First-principles data

crystal, symmetry, case, functional, remark, surface energy per unit area [J/m²]
rhombohedral ordered Li3Sb0.5As0.5, "R-3m, No. 166", "(10-10) facet, 6.5 Å thick film", SevenNet-0 (machine-learned potential), -, 0.53
orthorhombic PtCuAl4, "Cmme, No. 67", "(110) facet, 8.9 Å thick film", DFT (PBEsol), -, 1.30
zinc-blende HgTe, -, "(110) facet, 6.9 Å thick film", MACE-MPA-0 (machine-learned potential), -, 0.11
trigonal ordered Al0.5Ga0.5As, "P3m1, No. 156", "(11-20) facet, 12.0 Å thick film", PBE+D3(BJ), doubtful: it includes the strain energy of another functional's geometry, 0.85
layered hexagonal AlN, P63/mmc, "(10-10) surface, 5.7 Å film", PBE+D3, doubtful: it includes the strain energy of another functional's geometry, 2.15
trigonal PtSeTe, "P3m1, No. 156", "(11-20) facet, 9.8 Å thick film", PET-MAD-S 1.6 (machine-learned potential), -, 0.98
C11b Cr2Al, "I4/mmm, No. 139", "(100) facet, 4.4 Å thick film", DFT (PBEsol), doubtful, 3.30
Zn2SeS, Pmn21, "(100) surface, 3.9 Å film", DFT (PBEsol), -, 0.36